Calculated properties

Task: estimate the r2SCAN+rVV10 result for HgCd₄SSe₄ [R3m, no. 160].
Answer: hole mass (harmonic mean over directions) 0.172 m_e

Task: estimate the PBEsol+D3(BJ) result for In₂GaAlSbP₃ [P1, no. 1].
Answer: hole mass (harmonic mean over directions) 0.142 m_e

Task: estimate the r2SCAN+SOC result for Cs₆Te₂SeS [P3, no. 143].
Answer: hole mass (harmonic mean over directions) 1.577 m_e

Task: estimate the GGA-PBEsol result for SrAu₂SiSSe₃ [P1, no. 1].
Answer: hole mass (harmonic mean over directions) 0.427 m_e